{"formula": "intermetallic Ca2PdZn5", "sg": "Cmcm, No. 63", "xc": "r²SCAN", "interband imaginary permittivity ε″ at 3 eV": 6.2, "interband imaginary permittivity ε″ at 5 eV": 3.8}
{"formula": "lithium neptunium sulfide Li7NpS6", "sg": "R3, No. 146", "xc": "r²SCAN", "n(Np 6d) per atom summed over filled states": 2.6, "n(Np 5f) per atom summed over filled states": 3.9, "mean energy of the filled neptunium 5f states measured from the valence band edge [eV]": -0.96, "n(S 3p) per atom summed over filled states": 5.0, "mean energy of the filled sulfur 3p states measured from the valence band edge [eV]": -1.73}
{"formula": "rubidium yttrium beryllium fluoride RbYBe2F8", "sg": "C2/m, No. 12", "xc": "HSE06", "calculated direct gap E_g^dir [eV]": 8.88, "calculated E_gap with SO coupling [eV]": 8.87}
{"formula": "intermetallic Sr3Pt8Bi", "sg": "R3m, No. 160", "xc": "r²SCAN", "formation energy [eV/atom]": -0.74}